crystal  space group  method  remark  ΔHf [eV per atom]
hafnium copper silicide Hf3Cu4Si2  P-62m, No. 189  DFT-HSE06  doubtful: it includes the strain energy of another functional's geometry  -0.5
manganese cadmium aluminum oxide MnCdAl4O8  F-43m, No. 216  DFT-PBEsol  -  -2.6